DFT results

formula; space group; case; functional; remark; result
MoSi2; I4/mmm; dissolved Co, rich limits set by the pure elements or spontaneous vacancies, ignoring other compounds; RPBE on r²SCAN geometries; "the same calculation in r2SCAN missed its lab check; may not be converged with the cell's size; this route is in doubt"; "equilibrium activation energy of diffusion by Mo vacancies, from its most stable site (Mo-rich) 9.63 eV; equilibrium activation energy of diffusion by Si vacancies, from its most stable site (Mo-rich) 2.00 eV; equilibrium activation energy of diffusion by Mo vacancies, from its most stable site (Si-rich) 7.74 eV; equilibrium activation energy of diffusion by Si vacancies, from its most stable site (Si-rich) 4.25 eV"
alpha-quartz silica; -; O–Sn defect pair (O_i–Sn_Si), in its lowest form at each charge; DD-r²SCAN; "the supercell may bias an open shell's anisotropy; not checked against measurements"; "lowest principal value of the elastic dipole (positive if it expands the crystal) (charge +1, Fermi level at the valence band top) -0.9 eV; middle principal value of the elastic dipole (positive if it expands the crystal) (charge +1, Fermi level at the valence band top) 4.6 eV; highest principal value of the elastic dipole (positive if it expands the crystal) (charge +1, Fermi level at the valence band top) 13.2 eV"
2H-aluminum nitride; -; N–Ga defect pair (N_i–Ga_Al), charge +1, spin 1, about Cs symmetry, nucleus: Al with 4 N at 1.86 to 1.90 Å, 5.28 Å from the atom with the most spin, mean of 2 alike; DD-PBE0 on HSE06 geometries; the isotropic part lacks core polarization; "isotropic ²⁷Al hyperfine coupling a 4.71 MHz; axial ²⁷Al hyperfine coupling b (A∥ = a + 2b) 0.48 MHz"
Zn cluster of 2 atoms on the Si(111) surface, each top Si site bearing a single CH3; -; lowest form found, unreacted with the surface; DFT (PBEsol); the same calculation in r2SCAN+rVV10 missed its lab check; "binding energy per atom against isolated adatoms (positive if bound) 0.07 eV; energy to detach one atom as an isolated adatom 0.14 eV; energy per atom relative to the bulk metal 1.47 eV; binding energy per atom against free atoms (positive if bound) 0.11 eV"
CHC(C)CH(O)CC adsorbed on the Ir (100) facet; -; -; rev-vdW-DF2; this method missed its lab check; formation energy (against CH4(g), H2O(g) and H2(g)) 8.14 eV
amorphous HfO2 with 6.7 OH per nm²; -; "surface Hf atom (bonded to 7 O, and to Cl of the adsorbate; 3.3 Å below the adsorbate-free surface's top heavy atom) beside intact adsorbed SiMe2Cl2, coverage 0.84 per nm²"; HSE06 ΔSCF on r²SCAN+rVV10 geometries; "its lab check passed, but had no case like this; one small patch, and a learned potential made the glass; at best metastable, as a reacted form is lower; a bond of the surface opens; less sure for a transition metal in a compound"; core-level Hf 4f7/2 binding-energy shift (relative to the substrate's own line) 0.45 eV
monoclinic ZrO2; P21/c; Ge on Zr's site next to interstitial F, charge 0, spin 1/2, about C1 symmetry, nucleus: Zr with 7 O at 2.08 to 2.36 Å and 1 F at 2.15 Å, 2.21 Å from the atom with the most spin; PBEsol on HSE06 geometries; "a lower, rearranged state exists; the sign means little, as η is near 1"; quadrupole coupling eQVzz/h of ⁹¹Zr -27.2 MHz
non-crystalline In-Ga oxide of metal composition In:Ga = 1:5; -; "O atom (bonded to 1 In and 2 Ga; 3.91 Å from the defect) at interstitial H (charge -1; as H on metal; nearest metals Ga at 1.5 Å, In at 2.3 Å, Ga at 2.3 Å, Ga at 3.5 Å and Ga at 3.5 Å)"; DFT (r2SCAN); "not checked against measurements; a learned potential made the glass; usually not the lowest form at this charge; includes a lasting rearrangement of the glass; without the cell's charged background, about 0.2 eV higher per unit of positive charge; with the core hole its sign may differ"; "initial-state O 1s binding-energy shift (relative to its element's mean in the defect-free film) -0.25 eV; initial-state O 1s binding-energy shift (relative to the same atom without the defect) -0.56 eV"
In2O3 in the amorphous state; -; In atom (bonded to 5 O at 2.03 to 2.18 Å), defect-free, quenched sample 6; DFT (r2SCAN); "such values missed their lab check, which had only other elements; a learned potential made the glass"; "quadrupole coupling C_Q of ¹¹⁵In 92 MHz; field-gradient asymmetry η 0.28"
3C-SiC; F-43m; Fe on Si's site, 3C polytype, charge 0, spin 2, about C3v symmetry, nucleus: Si with 4 C at 1.88 to 1.90 Å, 3.09 Å from the atom with the most spin, mean of 3 alike; DD-PBE0 on HSE06 geometries; "may be spin-contaminated; the isotropic part lacks core polarization"; "isotropic ²⁹Si hyperfine coupling a -8.49 MHz; axial ²⁹Si hyperfine coupling b (A∥ = a + 2b) -0.76 MHz"
bare anatase TiO2(001); -; etch step COF2(g) → COF (on 1 O and 1 Ti) + F (on 1 Ti) (COF2 breaking its C-F bond), 1.28 nm² cell; r²SCAN+rVV10; "the saddle covers only a later part of the step; the surface is metastable, as it has a lower form"; "F-C distance at the transition state (a bond that the reaction breaks) 1.53 Å; lower bound on the transition state's imaginary frequency 116 cm-1"
single O atom inserted into amorphous W64B20N16; -; in one cell, at the most stable site, with nearby atoms W 2.01, W 2.04, W 2.08, W 2.11 Å away, without zero-point energy; DFT (r2SCAN); "not checked against measurements; a learned potential made the glass"; solution energy at the most stable site (per atom, from triplet O2 gas) -2.37 eV
initially bare Mo(211), after adsorbing 6.2 Br per nm²; -; removal of one surface atom as Mo(g), 0.97 nm² cell; RPBE//r²SCAN+rVV10; "not checked against measurements; an upper bound; r2SCAN+rVV10's magnetism here may be an artefact"; removal energy (at the easiest site found, with any ligands taken from the surface) 6.31 eV
Zn transport along the (11-24)/[1-100] symmetric tilt grain boundary in hexagonal close-packed Ru; -; -; DFT (PBEsol); the same calculation in r2SCAN missed its lab check; "activation energy including any defect formation (along [1-100]) 3.00 eV; activation energy including any defect formation (along [22-4-3]) 2.66 eV; activation energy in the easiest direction minus the bulk's -2.33 eV; activation energy in the easiest direction minus the bulk's, plus the segregation energy -3.08 eV"
CH3C(CH2)NC(CH3)NCH(CH2)CH2 on Al-terminated NiAl(100); -; -; RPBE//rev-vdW-DF2; the same calculation in rev-vdW-DF2 missed its lab check; formation energy (against CH4(g), NH3(g) and H2(g)) 7.91 eV
(0001)-oriented β-Si3N4 with surface concentrations of 6.0 × 10¹⁴ NH2/cm² and 6.0 × 10¹⁴ NH/cm²; -; "N atom (in C4H13N2Si; bonded to 2 H and Si; accepting an H bond from N) of the adsorbed product of the step N-SiH2(NHtBu)* + NH2 → N-SiH(NH2)(NHtBu)* + H (earlier: SiH2(NHtBu)2 binds at N-H and loses NHtBu as tBuNH2), coverage 0.67 per nm²"; r²SCAN+rVV10; the product may have lower forms; "bond length N-H 1.01 Å; bond length N-Si 1.74 Å; hydrogen-bond length from H to its acceptor (accepted from N) 2.34 Å; height above the adsorbate-free surface's top heavy atom 2.2 Å"